Simulation summary

compound & symmetry & method & bulk modulus [GPa] \\
\hline
Nb2O6Sr & Pbam, orthorhombic & r²SCAN & 127 \\